r2SCAN predicts that amorphous indium gallium zinc oxide (In:Ga:Zn = 2:1:1 in atomic ratio) with interstitial oxygen (at a site where it rests at charge 0 as a peroxide ion, with O bonded to Ga at 2.05 Å, In at 2.49 Å, In at 2.60 Å, and O bonded to In at 2.15 Å, In at 2.21 Å, Fermi level at the conduction band minimum, against ½O2) (remark: a learned potential made the glass; not checked against measurements, and a related check on crystals missed; one site in one model; includes a lasting rearrangement of the glass) has an E_f (q = 0) of 0.64 eV.

HSE06 gives a Cr interstitial in h-BN (#194) (remark: a lower state may be missing; this method missed its lab check) a highest stable charge q of 2 e and a lower end of the stable charge-state range of -1 e.

r2SCAN on r2SCAN+rVV10 geometries gives the reaction P-O + H2 → P-H + H-O of one molecule with one P-O bond in phosphosilicate glass (PSG) with P:Si = 1:8 (Si32P4O74 model) (at one 1.59 Å bond picked as typical, with the attacked P bonded to 4 O, and the leaving O to 2 P at an angle of 133° to the bond) (remark: the same calculation in r2SCAN+rVV10 missed its lab check on reaction energies; the glass is a bond-switching model) a ΔE_rxn (vs. free molecule + empty glass, negative = favourable) of 0.72 eV.

transition-state theory on rev-vdW-DF2//r2SCAN+rVV10 gives the reaction [C2H4]H* + RuO4 → [C2H4]ORuO2(OH)* at a full inhibitor layer of iodoethane (bound by EtI → C2H5* + I*; 2.7 per nm²) on bare Cu(111) (1.48 nm² cell, gas at 10 Pa) (remark: not checked against measurements; an upper limit; with estimated vibrations) a log10 of the site-normalised net rate (s⁻¹) at 150 °C, parallel reactions not considered of 4.3, a log10 of the site-normalised net rate (s⁻¹) at 250 °C, parallel reactions not considered of 4.3 and a log10 of the site-normalised net rate (s⁻¹) at 350 °C, parallel reactions not considered of 4.2.

CCSD(T)//ωB97X-D3(BJ) gives the gas-phase electron-impact dissociative ionization MoI5 + e⁻ → I⁺ + MoI4 + 2e⁻ (remark: not checked against measurements; some of this molecule's thresholds have a large triples correction; includes a large, rough spin-orbit shift) a thermochemical threshold Eth(0 K) of 10.89 eV.

r2SCAN+rVV10 predicts that the reaction OH* + EtSH → SEt* + H2O (surface group's replacement) on hydroxylated bixbyite Y2O3(111) (3.1 bridging OH nm⁻²) (1.94 nm² cell) (remark: not checked against measurements) has an E_ads of the unreacted molecule (negative = bound) of -0.83 eV.

HSE06 on r2SCAN geometries gives an O atom (bonded to 2 Ga and 1 Zn; 3.75 Å from the defect) at interstitial H (charge +1; as a hydroxyl; nearest metals Ga at 2.4 Å, Zn at 2.6 Å, Ga at 2.6 Å, Ga at 3.1 Å and Zn at 3.1 Å) in InGaZnO4 with an amorphous structure (remark: such values missed their lab check; a learned potential made the glass; the sign means little, as η is near 1) an electric quadrupole coupling constant C_Q of the O-17 nucleus of 3.86 MHz.

harmonic transition-state theory on r2SCAN+rVV10//rev-vdW-DF2 gives the reaction Ru(C6H6)(chd)* → Ru(chd)* + C6H6* on Ru/Si-terminated CsCl-type RuSi(110) (chd: 1,3-cyclohexadiene) (remark: the same calculation in rev-vdW-DF2 missed its lab check on barriers; only an estimate, as no saddle converged) a 200 °C forward rate constant, log10(k/s⁻¹) of -10.4, a 300 °C forward rate constant, log10(k/s⁻¹) of -6.3, a 400 °C forward rate constant, log10(k/s⁻¹) of -3.4, a log10 kb (s⁻¹ per site, unit coverages) at 300 °C of -19.6 and a log10 of the reactive sticking coefficient at 300 °C of -15.5.

DD-RSH-CAM gives Au substituting for Ti in rutile (O2Ti) a closest gold–oxygen distance, charge state -3 of 2.20 Å and an Au displacement from the ideal lattice site, charge state -3 of 0.00 Å.

DD-PBE0 on HSE06 geometries gives P substituting for Si in sinoite (N2OSi2) (charge 0, spin 1/2, about C1 symmetry, nucleus: O with 1 Si at 1.65 Å and 1 P at 1.69 Å, 1.69 Å from the atom with the most spin) (remark: this charge is never the stable one) a Fermi contact hyperfine coupling a_iso of ¹⁷O of -133 MHz, an A_dip(¹⁷O) (A∥ = A_iso + 2A_dip) of -27.1 MHz, a ¹⁷O quadrupole coupling constant of -6.01 MHz and a Voronoi spin population of the atom of 0.171 electrons.

r2SCAN+rVV10 gives the etch step (*O)SiF3 + HF(g) → *OH + SiF4(g) (HF breaking the last Si-O back bond, with a neighbouring group of the surface as the proton's relay; once the site has reacted with 2 HF) on a-SiO2 with a free-OH surface coverage of 1.4 groups/nm² (at the Si that starts bonded to F at 1.56, F at 1.57, F at 1.58 and O at 1.59 Å, whose 1.59 Å bond breaks, 1.45 nm² cell) (remark: one patch of a glass that a learned potential made; one site of one small amorphous model; the surface is metastable, as it has a lower form) a calculated thin-slab bandgap (before the etch step, surface states included) of 5.93 eV and a calculated HOMO–LUMO gap of the thin slab after the step (including surface states, any gaseous product removed) of 5.92 eV.

LDA gives baddeleyite-type (P21/c) HfO2 with 12.5% W substitution and 6.25% charge-compensating vacancies, both as a share of cation sites (stress-free, one quasi-random Hf26W4O64 cell) (remark: not checked against measurements) a calculated band-gap energy (counting any defect levels) of 2.6 eV.

LAK on r2SCAN geometries predicts that an O atom (bonded to 2 Ga and 1 Zn; 2.32 Å from the defect) at an O vacancy (charge +2; the missing O was bonded to 2 Ga and 1 Zn; nearest metals Ga at 1.9 Å, Ga at 2.0 Å, Zn at 2.2 Å, Zn at 3.1 Å and Ga at 3.2 Å) in amorphous Ga-Zn oxide (Ga:Zn = 1:1) (remark: such values missed their lab check; a learned potential made the glass; the sign means little, as η is near 1) has an electric quadrupole coupling constant C_Q of the O-17 nucleus of 4.81 MHz.

r2SCAN-D4//ωB97X-D3(BJ) gives the gas-phase dissociative ionization e⁻ + BMe2 → BMe + CH3⁺ + 2 e⁻ (remark: not checked against measurements) a thermochemical threshold Eth(0 K) of 13.58 eV.

RPBE on rescaled r2SCAN geometries gives a freestanding 0.57 nm thick membrane with (110) surface orientation, made of Al2Cu (#140) (5 atomic layers, both faces Al-terminated and cut 1.35 Å above the next Al layer, with 4.9 N atoms/nm² adsorbed in an ordered layer on the top face, 300 K, current along [001]) (remark: not checked against measurements) a ballistic conductance per unit width for a Fermi level shift of -0.2 eV of 2.33 G₀/nm, a ballistic conductance per unit width for a Fermi level shift of -0.1 eV of 3.12 G₀/nm, a ballistic conductance per unit width for a Fermi level shift of +0.1 eV of 4.02 G₀/nm and a ballistic conductance per unit width for a Fermi level shift of +0.2 eV of 3.48 G₀/nm.

r2SCAN with HSE06 band edges gives a Ni interstitial in fluorite CaF2 (remark: a lower state may be missing; less sure for a partly filled d or f shell; an unsure finite-size correction; the host's gap may be too narrow) a (+/2+) level relative to the valence band maximum of 4.57 eV and a (+/2+) level's depth below the conduction band minimum of 4.88 eV.